DFT results

tulameenite (CuPt2Fe), (001)-oriented surface, outermost layer a half layer of FeCu, subsurface 2 Pt | DFT-r2SCAN | moment within spheres of topmost atoms (Fe) 3.50 μB
Hg2GeSiAs4 (space group No. 82), antimony atom occupying a germanium lattice site | r²SCAN+rVV10 with HSE06 band edges | transition level above valence band (+1/0) 0.09 eV | transition level below conduction band (+1/0) 0.00 eV